Calculated properties

cubic WCo<sub>10</sub>B<sub>3</sub> (space group Fm-3m); r2SCAN meta-GGA; net magnetic moment μ: 0.78 μ_B/atom
monoclinic Sr<sub>8</sub>NiAu<sub>2</sub> (space group C2/m); r2SCAN meta-GGA; net magnetic moment μ: 0.01 μ_B/atom
triclinic Y<sub>4</sub>Mn<sub>5</sub>ZrO<sub>15</sub> (space group P1); r2SCAN+U; net magnetic moment μ: 0.00 μ_B/atom
tetragonal NiPd<sub>4</sub>Zn<sub>3</sub> (space group P4/mmm); r2SCAN meta-GGA; net magnetic moment μ: 0.09 μ_B/atom
orthorhombic CrPd<sub>4</sub>Pt<sub>3</sub> (space group Immm); r2SCAN meta-GGA; net magnetic moment μ: 0.00 μ_B/atom
monoclinic Ba(O<sub>2</sub>)<sub>3</sub> (space group C2/c); r2SCAN meta-GGA; net magnetic moment μ: 0.00 μ_B/atom
La3Fe2Si7 (space group Cmmm); r2SCAN meta-GGA; net magnetic moment μ: 0.00 μ_B/atom
Gd2BiAuO6 (space group P-1); r2SCAN meta-GGA; net magnetic moment μ: 0.00 μ_B/atom